Computed values

Compound, Space group, Functional, Remark, Calculated band gap [eV]
AlB3N4, Imm2, GFN1-xTB (tight binding), doubtful: it relaxed to a cell whose proportions differ from the given one's by over 8%, 0.77
Ga5AlAs6, Cm, HSE06@PBE, -, 1.33